First-principles data

Mg₈Zn₉Al₃ [Im-3] by r2SCAN meta-GGA → shear modulus 42 GPa, Young's modulus 105 GPa